| formula | symmetry | case | functional | trap level Et − Ev (2-/3-) [eV] | trap depth Ec − Et (2-/3-) [eV] |
|---|---|---|---|---|---|
| rubidium lanthanum tungstate | C2/m | lanthanum antisite on the tungsten site, Wyck. 4h, x/a = 0, y/b = 0.34, z/c = 0.5 | r²SCAN with HSE06 band edges | 2.62 | 2.58 |